Simulation summary

wurtzite ZnO with Ge on 2.08% of the cation sites and compensating vacancies on 2.08% of the cation sites (stress-free, one quasi-random Zn46GeO48 cell) was studied in DFT-r2SCAN (remark: not checked against measurements), where its static permittivity perpendicular to c (at fixed strain) equals 9.01 and its static permittivity along c (at fixed strain) equals 10.04.